When the complex formed by an aluminum vacancy and carbon replacing aluminum in sapphire (alumina) (charge +2, spin 2, about C1 symmetry, nucleus: Al with 6 O at 1.89 to 1.94 Å, part of the defect, 3.69 Å from the atom with the most spin) is calculated with HSE06 (remark: the ground state is unsure; the isotropic part lacks core polarization), the smallest-magnitude principal value of the ²⁷Al hyperfine tensor is 0.20 MHz, the aluminum-27 A-tensor principal value ranked second by magnitude is -0.34 MHz and the ²⁷Al principal hyperfine constant A_ii (largest in magnitude) is -0.39 MHz.